| Formula | Symmetry | Case | Functional | Remark | Result |
|---|---|---|---|---|---|
| Al3As4Ga | P-43m | vacant arsenic site, under the most favorable growth conditions for the defect | r²SCAN with HSE06 band edges | further charges may be stable | formation energy at the VBM for charge state +3 1.94 eV; formation energy at the VBM for charge state +2 2.26 eV; formation energy at the VBM for charge state +1 2.44 eV; formation energy at the VBM for charge state 0 3.57 eV; formation energy at the VBM for charge state -1 4.57 eV; formation energy at the VBM for charge state -2 6.60 eV |
| W2MoSe6 | P-6m2 | Mo vacancy, in the growth that favours it most | r²SCAN+rVV10 with HSE06 band edges | - | formation energy at the VBM for charge state +2 4.07 eV; formation energy at the VBM for charge state +1 3.59 eV; formation energy at the VBM for charge state 0 3.67 eV; formation energy at the VBM for charge state -1 4.06 eV; formation energy at the VBM for charge state -2 4.94 eV; formation energy at the VBM for charge state -3 5.95 eV |
| Pb0.629Cd0.371Se | Fm-3m | randomly mixed alloy | r²SCAN+rVV10 | - | formation energy -0.7 eV per atom |
| AlB2-type manganese diboride | - | (0001) surface, top layer 2 B, then Mn and, on the other side, top layer Mn, then 2 B | DFT-r2SCAN | - | mean specific surface energy 2.57 J m-2; directionally averaged mean tensile surface stress f 1.9 N/m |
| FeIn3O10Ti2 | P2_1 | (100) surface, top layer O, then O and 2 O, from the bulk band edges | DFT-HSE06 | - | electron affinity (EA) 3.8 eV |
| low-temperature Ag7PS6 argyrodite | - | (110) surface, top layer AgS2, then 2 Ag, from the bulk band edges | DFT-HSE06 | - | ionisation energy 6.0 eV |
| GeRb2S3 | C2/m | vacant rubidium site, most favourable growth environment for this defect, position 4i, (x, y, z) = (0.08, 0, 0.36) | r²SCAN+rVV10 with HSE06 band edges | further charges may be stable | defect formation energy with EF halfway between the VBM and CBM 0.71 eV |
| Sc2SbTe | P63/mmc | (0001) surface, ending in half a plane of Te over Sc | r²SCAN+rVV10 | - | displacement of surface tellurium atoms away from the middle of the slab 0.01 angstrom |
| Ba2HfO4 | I4/mmm | lanthanum-for-barium substitution | r²SCAN with HSE06 band edges | further charges may be stable | no. of unpaired e⁻ (charge +1) 0.00; no. of unpaired e⁻ (charge 0) 1 |
| ZrVSi | P4/nmm | (001) surface, ending in Zr over Si | DFT-r2SCAN | - | workfunction 2.8 eV |
| AgInMg2Te4 | I-42m | (001) surface, top layer half a plane of Mg, then 2 Te, from the bulk band edges | DFT-HSE06 | - | ionisation energy 6.7 eV |
| wurtzite beryllium telluride | - | (21-30) surface, top layer BeTe, then BeTe | DFT-r2SCAN | - | surface energy σ 0.4 J m-2 |